| Crystal | Symmetry | Case | Method | Remark | Result |
|---|---|---|---|---|---|
| PaPt3Ge | I4mm | - | DFT (r2SCAN) | - | max. atomic moment 0.44 μ_B; magnetisation μ0M 0.07 T; absolute DOS spin polarization at EF 45 %; energy gain of the FM state over the most stable alternative spin configuration 5 meV per magnetic atom |
| Bi2Pb2Te5 | P-3m1, No. 164 | - | DFT (r2SCAN) | - | mean atomic volume 36.6 Å^3/atom |
| BaBe4Si3 | P4/mmm, No. 123 | (001) face | DFT (r2SCAN) | perhaps lowered by a distortion | E_surf 0.65 J/m² |
| AgTe2Y | P2_12_12_1, No. 19 | - | DFT (r2SCAN) | - | E_f -1.09 eV/atom |